Calculated properties

When the Va_N-Ca_Ga complex in GaN (charge +1, spin 1/2, about Cs symmetry, nucleus: Ga with 4 N at 1.93 to 2.03 Å, 6.27 Å from the atom with the most spin) is calculated with HSE06 hybrid DFT (remark: rough, as it's sensitive to the k-mesh; the isotropic part lacks core polarization), the isotropic hf interaction constant a of ⁶⁹Ga is 12.6 MHz and the Ga-69 dipolar hyperfine constant A_dip (A∥ = A_iso + 2A_dip) is 0.99 MHz. We ran ωB97X-D3(BJ) on gaseous BMe2(SiMe3)⁺ (doublet, cation of: dimethyl(trimethylsilyl)borane) and found that its net atomic charge of boron in the Hirshfeld scheme is 0.27 e, its net charge on each methyl ligand from Hirshfeld population analysis is 0.10 e, its Hirshfeld fragment charge of the Me3Si group is 0.54 e, its Hirshfeld spin population on the B atom is 0.34, its Hirshfeld ρ_s per Me ligand is 0.11 and its Hirshfeld spin population of the SiMe3 ligand is 0.45. We ran HSE06 ΔSCF on r2SCAN geometries on a Ga atom (with a share of the trapped electrons; neighbours O at 1.91, 1.95 and 1.95 Å; nearest metal Ga at 2.48 Å; 4.45 Å from the defect) at an O vacancy holding one H (charge -1; as H on metal; the missing O was bonded to 1 In and 3 Ga; nearest metals Ga at 1.8 Å, Ga at 2.0 Å, In at 2.5 Å, Ga at 2.5 Å and Ga at 3.1 Å) in amorphous In-Ga-Zn oxide (In:Ga:Zn = 1:4:1) (remark: not checked against measurements; a learned potential made the glass; metals trap two of the electrons, and in HSE06 such forms are almost never as stable as charge +1; without the cell's charged background, about 0.2 eV higher per unit of positive charge) and found that its Ga 2p chemical shift in binding energy, referenced to the average of all Ga sites in the defect-free film is -0.66 eV. We ran r2SCAN+rVV10 on a surface Al atom (bonded to 8 Al, and to Co of the adsorbate; 0.1 Å below the adsorbate-free surface's top heavy atom; one of 2 alike) beside the adsorbed product of the step CoCp2 → Co(C5H5)* + C5H5* on clean Al(111) surface (coverage = 0.91/nm2) (remark: the product may have lower forms) and found that its minimum Al–Al bond length is 2.63 Å, its length of the longest aluminum–aluminum bond is 2.93 Å and its substrate–adsorbate bond distance d(Al–Co) is 2.27 Å. We ran a collision-limit estimate on ωB97M(2)//PBE0-D3(BJ) on the gas-phase reaction InMe2(SiH3) → InMe(SiH3) + Me (remark: not checked against measurements) and found that its upper bound on log10(k∞/s⁻¹) at 200 °C is -11.5, its upper bound on log10(k∞/s⁻¹) at 300 °C is -6.3 and its upper bound on log10(k∞/s⁻¹) at 400 °C is -2.7. When the band of the bend of OH bonded to Al and Hf (the lower in wavenumber of 2 such; one mode per cell) at the reacting site after the step O-H* + HfCl4 → O-HfCl3* + HCl on AlN(10-10) with all Al on-top sites singly occupied by OH and all N on-top sites by H (lateral cell size 0.9 nm²) is calculated with r2SCAN+rVV10 (remark: the product may have lower forms; less sure, as it couples to atoms that were held), the vibrational frequency in the harmonic approximation is 644 cm-1 and the harmonic vibrational frequency upon H-to-D isotopic substitution is 469 cm-1. We ran DD-r2SCAN on vanadium (V, which isn't a vacancy) on Si's site in Si2N2O (Cmc21) (in its lowest form at each charge) (remark: not checked against measurements) and found that its V_rel (q = -1, E_F = VBM) is 12.2 Å^3 and its relaxation volume ΔV_rel of the -1 charge state, Fermi energy at the conduction band edge is 2.1 Å^3. When the Ca_Al-C_Al complex in corundum (Al2O3) (charge -1, spin 1/2, about C1 symmetry, nucleus: Al with 6 O at 1.83 to 1.97 Å, 2.7 Å from the atom with the most spin) is calculated with PBEsol on HSE06 geometries, the spin density integrated over the atom's Voronoi cell is 0.011 electrons. We ran PBEsol on r2SCAN geometries on yttrium in place of an tantalum atom in amorphous Ta50C25N25 (mean across local environments, one per site) (remark: not checked against measurements; a learned potential made the glass; only 1 site gave a value; sites were chosen for an easy hop of the host's atom) and found that its energy gained on bringing a Ta vacancy from far away to a neighbouring site is 0.44 eV, its barrier to jump into a neighbouring Ta vacancy is 1.05 eV and its excess activation energy of vacancy-mediated hopping over Ta's own (hop barrier difference less vacancy binding) is -1.18 eV. When the band of the C-C stretch of CH3 bonded to C (mixed with the rock of CH3 bonded to C; skeletal bend at C bonded to three C and N; the highest in wavenumber of 3 such; 2 modes per cell) at the reacting site before the step O-H* + O-SiH2(NHtBu)* → (O)2SiH2* + tBuNH2 (earlier: SiH2(NHtBu)2 binds at O-H and loses NHtBu as tBuNH2) on amorphous InGaZnO4 with 6.9 OH per nm² (1.2 nm² cell) is calculated with rev-vdW-DF2 (remark: not checked against measurements; one small patch, and a learned potential made the glass), the IR intensity per cell from the dynamic dipole normal to the surface is 17 km/mol. We ran DD-r2SCAN + one-dimensional multiphonon theory with HSE06 coupling on the Co_Ti defect in tetragonal SrTiO3 (I4/mcm) (spin-polarized, total moment 3 μB at charge state 0 and 4 μB at charge state -1, not the lowest-energy structure but a metastable one at charge state 0) (remark: depends on the cell's size; may include a distortion of the host itself; from an extrapolated curve; other routes probably dominate; such values missed their lab check badly, and real capture can be far faster) and found that its direct nonradiative multiphonon hole capture cross section at T = 300 K, initial charge state -1 is 5.5e-16 cm². We ran ωB97M-V/SMD//B3LYP-D4 with no outer waters on [Mo(C6H6O7)(OH)2(H2O)] dissolved in water (distorted octahedral, triplet, ligand bound by 1 alcohol OH and 2 carboxyl O, protonated at carboxyl O and coordinated alcohol O; ligand, in any protonation state: citrate) and found that its net atomic charge of molybdenum from intrinsic atomic orbitals is 1.71 e, its intrinsic atomic orbital (IAO) charge of the citrato ligand is -1.14 e, its average IAO charge per hydroxide ligand is -0.39 e, its net charge of the inner-sphere water molecule in the intrinsic atomic orbital basis is 0.20 e, its partial charge on the most positive H atom from intrinsic atomic orbital analysis is 0.447 e and its Mo spin population is 1.87. When a Ge3≡Ge• dangling bond near the HfO2/Ge(001) interface (0.7 Å into the Ge from interface 2, the lower (001) face of Ge against HfO2, total charge 0, reaction: Ge-H + H′2 → Ge-H′ + HH′) is calculated with HISS (remark: one path at one site in one model; an end point may not be fully relaxed; more than one step, with one saddle converged; not checked against measurements), the activation energy for the reverse reaction, E_a,r is 1.44 eV. We ran ωB97M-V/SMD//B3LYP-D4 on the second transition state in the aqueous cleavage of the Si-H bond of Si(OSiH3)2(SiH3)-H (a cluster model of silicon's native oxide) by water (helped by NH3) (3 further explicit waters, etchant at 1 mol/L, associative path; at this point: Si-H breaks and H transfer) and found that its Wiberg bond index (WBI) for the Si-H bond to the departing group is 0.23, its IAO-derived charge of the silicon center is 1.42 e and its IAO charge on the leaving H is -0.31 e. We ran rev-vdW-DF2 with HSE06 band edges on the As_P defect in GaAl3P4 (P-43m) (ordered structure, atoms exchanged with the bulk elements) (remark: not checked against measurements) and found that its formation energy with the Fermi level at midgap is 0.30 eV and its ground-state defect charge for E_F − E_V = E_g/2 is 0.00 e. When Al on Si's site next to Pt on Si's site in diamond cubic Si (Fd-3m) (net spin 1 μB at charge 0 and 0 μB at charge -1) is calculated with HSE06 hybrid DFT (remark: the spin is unsure), the ε(0/1-) − E_v is 0.63 eV and the E_c − ε(0/1-) is 0.51 eV. We ran r2SCAN+rVV10 on Co 2-mer on clean Ge(100) reconstructed p(2×2) with buckled dimers (lowest-energy motif found, surface reactions not excluded) (remark: this method missed its lab check; may include a change of the surface itself; an atom lies within the surface; it reacts with the surface, and a lower structure may well be missing) and found that its per-atom dissociation energy of the supported cluster into isolated adatoms is -0.32 eV. When one impact of a neutral 50 eV Ar atom on monoclinic HfO2(-111) hydroxylated with 2.3 nm⁻² terminal OH and 2.3 nm⁻² bridging OH (incident along the normal, aimed at a point 0.1 Å from the highest Hf atom, on a line that passes 1.78 Å from O 0.7 Å below the top and 0.10 Å from Hf 1.7 Å below the top, slab at 0 K, at the moment of the greatest force on the projectile) is calculated with RPBE on r2SCAN geometries (remark: not checked against measurements; the pseudopotentials make the closest collision's repulsion too high; one trajectory, not a mean), the E_pot relative to the resting slab plus the isolated projectile is 41.57 eV. We ran harmonic transition-state theory on rev-vdW-DF2 on transfer of the cyclo-CCHCHCHCH ligand from the Pt adatom of Pt(cyclo-CCHCHCHCH)* to the Pt(111) surface (remark: this method missed its lab check on barriers; an adsorbate's ring lies on the surface, and has nearly left its metal; the saddle has no imaginary mode on a rigid slab) and found that its log10 k_fwd (s⁻¹) at 200 °C is 3.0, its log10 k_fwd (s⁻¹) at 300 °C is 4.8 and its log10 k_fwd (s⁻¹) at 400 °C is 6.0. We ran a mean-field microkinetic model on rev-vdW-DF2 (worse than guessing on published processes) on W thermal ALD on W(110) with WO2Cl2 as the precursor and HCOOH as the co-reactant (doses: 10 Pa for 2 s then 100 Pa for 10 s, with 5 s purges) (remark: this model missed its lab check; saturation is unsure, as dense layers rebuild the surface; no growth of W, with solid C favoured; that may be false, as this functional puts deposition too far uphill) and found that its net W deposition per ALD cycle at 100 °C is 0.00 atoms/nm². We ran HSE06 on r2SCAN geometries on H interstitial at the Te-core 30° Shockley partial dislocation in ZnTe (F-43m) (b = 1/6⟨112⟩, ξ ∥ ⟨110⟩, slip plane (111), lowest-energy core configuration found, one defect every 17.3 Å along the line) (remark: not checked against measurements) and found that its thermodynamically stable defect charge state at the core, midgap Fermi level is 1 e, its most stable charge state in the bulk with the Fermi level at mid-gap is 1 e and its charge transition level ε(+1/-1) in the bulk, relative to the VBM is 1.14 eV. We ran r2SCAN+rVV10 on a gain peak (mostly the bend of OH bonded to Al and Si) in the infrared difference spectrum (after less before, reacting groups only, field normal to the surface, 20 cm-1 line width) of the step Al-O-H* + Hf(NMe2)4 → Al-O-Hf(NMe2)3* + HNMe2 (earlier: AlMe3 monomer binds at O-H and loses Me as CH4, then H2O replaces the grafted group's Me with OH, releasing CH4 (twice)) on (101)-oriented alpha-cristobalite SiO2 with 4.9 Q3 Si-OH surface sites per nm² (lateral cell size 1.6 nm²) (remark: such values missed their lab check in r2SCAN+rVV10; the product may have lower forms) and found that its vibrational frequency in the harmonic approximation is 1225 cm-1. We ran HSE06 hybrid DFT on the F_O-Al_Sn complex in rutile SnO2 (charge +1, spin 1/2, about Cs symmetry, nucleus: Sn with 6 O at 2.05 to 2.11 Å, 4.62 Å from the atom with the most spin, mean of 2 alike) (remark: the isotropic part lacks core polarization) and found that its isotropic component of the tin-119 hyperfine tensor is 29.5 MHz and its axial component b of the tin-119 hyperfine tensor (A∥ = A_iso + 2b) is -1.79 MHz. When the breaking of the germanium–silicon bond of GeH(OH)2-SiH3, a cluster mimicking SiGe, by the F⁻ anion with the NH4⁺ cation in water (3 additional explicit water molecules, 1 M preassociated etchant, associative pathway) is calculated with r2SCAN-D4/SMD//B3LYP-D4 (remark: this method missed its lab check; ωB97M-V's barriers for Ge and SiGe are far above those from measured etch rates), the free energy of activation ΔG_act (25 °C, max. rise from reactants or any prior minimum) is 133.2 kJ/mol and the log10 of the pseudo-first-order Eyring rate constant per bond in s⁻¹ at 25 °C and 1 mol/L preassociated etchant is -10.5. We ran DFT (PBEsol) on Ho-substituted polar orthorhombic HfO2 with Ho on 6.25% of cation sites and 1.56% of the O sites vacant to compensate it (stress-free, single Hf30Ho2O63 special quasirandom structure, collective polarization reversal through the nonpolar tetragonal intermediate) (remark: the same calculation in r2SCAN+rVV10 missed its lab check; the tetragonal structure is distorted; real films switch at far lower fields) and found that its forward intrinsic coercive field (maximum-slope estimate from the switching path) is 15.7 MV/cm and its intrinsic switching field from the maximum slope of the energy path, backward is 12.2 MV/cm. When an orthorhombic (Pca2_1) HfO2(001) ferroelectric capacitor with W(110) electrodes at zero bias (8 cation planes thick, bcc W strained to fit the film, abrupt single-domain model, polarization counted from cubic fluorite, with 1/2 O removed for each outermost cation at its top interface, polarized away from the top interface) is calculated with r2SCAN+rVV10 (remark: not checked against measurements), the out-of-plane polarization at the film center normalized to the bulk value is 107 %. We ran PBEsol on r2SCAN+rVV10 geometries on t-PbZr0.5Ti0.5O3(001) (space group P4mm) between TiN(001) electrodes in short circuit (17 cation planes thick, ending in PbO, ordered alloy, rock-salt TiN strained to fit the film, abrupt single-domain model) (remark: not checked against measurements; the electrode is strained by up to 5.5%; sensitive to spin; a band edge is near the Fermi level in r2SCAN+rVV10, so carriers may spill into the film) and found that its E_⊥ in the film (normal to the film plane, negative if opposing P) is 1.3 MV/cm. We ran transition-state theory with Eckart tunneling on PBE0-D3(BJ)//ωB97X-D3(BJ) on the gas-phase abstraction MoO2(acac)2 + CH3 → MoO2(CH3C(O)CHC(CH2)O)(acac) + CH4 (acac: acetylacetonate) (remark: not checked against measurements) and found that its common logarithm of the high-pressure limiting rate coefficient in cm³ molecule⁻¹ s⁻¹ at 100 °C is -15.7, its common logarithm of the high-pressure limiting rate coefficient in cm³ molecule⁻¹ s⁻¹ at 200 °C is -15.3, its common logarithm of the high-pressure limiting rate coefficient in cm³ molecule⁻¹ s⁻¹ at 300 °C is -15.0 and its common logarithm of the high-pressure limiting rate coefficient in cm³ molecule⁻¹ s⁻¹ at 400 °C is -14.7. We ran transition-state theory on PBEsol with r2SCAN+rVV10's prefactor on a single Ir adatom at an A step (with a square microfacet) of Ag(111) (remark: the same calculation in r2SCAN+rVV10 missed its lab check on barriers; the adatom is metastable, as it's lower once it enters or rearranges the surface) and found that its terrace diffusion hop rate per path at 25 °C is 6.1e+09 s⁻¹, its terrace diffusion hop rate per path at 100 °C is 1.8e+10 s⁻¹ and its terrace diffusion hop rate per path at 250 °C is 6.3e+10 s⁻¹. When the aqueous-phase reaction Si(CF3)(OH)2-OSiH3 + HF + H3O⁺ breaking the Si-O bond (cluster model of a low-k film or silane monolayer) (3 additional explicit water molecules, 1 M preassociated etchant, associative pathway) is calculated with ωB97M-V/SMD//B3LYP-D4 (remark: this method missed its lab check; in ωB97M-V/SMD it lies below a neighboring minimum, so is no barrier from that side), the relative Gibbs energy of TS2 (hydrogen transfer, 25 °C, separated reactants as zero) is 22.7 kJ/mol. We ran ωB97M-V//ωB97X-D3(BJ) on the protolytic cleavage of a ligand from Zn(C2H5)2 by (CH3)3CNH2 yielding Zn((CH3)3CNH)(C2H5) and C2H6 in the gas phase and found that its ΔH_rxn at 298 K is -50.7 kJ/mol, its Gibbs free energy of reaction at 100 °C and 1 bar is -43.4 kJ/mol, its Gibbs free energy of reaction at 200 °C and 1 bar is -40.9 kJ/mol, its Gibbs free energy of reaction at 300 °C and 1 bar is -38.3 kJ/mol and its Gibbs free energy of reaction at 400 °C and 1 bar is -35.6 kJ/mol. We ran LAK on r2SCAN geometries on an O atom (bonded to 1 Ga and 2 Zn; 3.08 Å from the defect) at interstitial H (charge +1; as a hydroxyl; nearest metals Zn at 2.4 Å, Zn at 2.5 Å, Zn at 2.5 Å, Zn at 2.7 Å and In at 3.2 Å) in amorphous In-Ga-Zn oxide (In:Ga:Zn = 1:1:4) (remark: such values missed their lab check; a learned potential made the glass) and found that its electric quadrupole coupling constant C_Q of the O-17 nucleus is 3.83 MHz.